First-principles data

According to rev-vdW-DF2, substitutional Cu on one Al site 5.7 Å below the Al-terminated NiAl(100) surface has a height of Cu relative to the top atomic plane of the clean surface of -5.73 Å, an off-center displacement of Cu of 0.00 Å, a distance between Cu and the closest Ni atom of 2.51 Å, a distance between Cu and the closest Al atom of 2.81 Å, a Cu Bader charge of -0.12 e and a maximum host-atom displacement Δr_max of 0.06 Å.